Simulation summary

r²SCAN predicts that orthorhombic AuCuSn₂ (Pmma) has a DOS within ~0.2 eV of E_F of 0.344 states/eV per atom.